Simulation summary

Ag<sub>3</sub>ZrBr<sub>7</sub> (Cm) by r2SCAN+rVV10 => Zr-site V<sub>zz</sub> 1.67 ×10²¹ V/m², EFG asymmetry parameter η at the Zr site 0.58, size of the Zr NMR quadrupolar coupling C<sub>Q</sub> 7.12 MHz, max. NQR freq. (Zr) 2.02 MHz